First-principles data

| Formula | Symmetry | Case | Theory | Remark | Result |
|---|---|---|---|---|---|
| rubidium thallium oxide (RbTlO) | P4/nmm, no. 129 | (100) surface, film thickness 7.6 Å | HSE06@PBE | - | valence band maximum below the vacuum level 4.14 eV |
| PbCdSnTe2Se | Cm, no. 8 | - | DFT-PBEsol | - | cell volume per atom 29.0 Å³/atom |
| Si2CGe | P3m1 | (11-20) surface, 6.9 Å film | DFT-PBEsol | - | surface energy σ 0.51 J m-2 |
| TiSnS2Se2 | C2/m, no. 12 | free-standing 2D crystal, 2-layer stack | PBE+D3(BJ) | - | average nearest-neighbor distance ⟨d_NN⟩ 2.515 Å; vertical distance between the top and bottom atoms 9.208 Å; average interlayer spacing 5.907 Å |
| intermetallic Y2Zn17 | R-3m, no. 166 | Ni_Zn (14-fold site), 2.94% Ni substitution | DFT-r2SCAN | - | mean density of states in a window of roughly ±0.4 eV centred on E_F 0.284 states/eV per atom |
| Be4La2YScO10 | P1, no. 1 | - | DFT-PBEsol | doubtful | electron effective mass m* 2.50 m_e |
| IrNi2Au | Pmmm | (110) surface, 4.3 Å film | DFT-PBEsol | - | work function Φ 5.33 eV |
| zinc-blende GaSb | F-43m | Zn substituting for Ga, 1 in 16 | DFT-r2SCAN | - | energy of substitution 0.27 eV |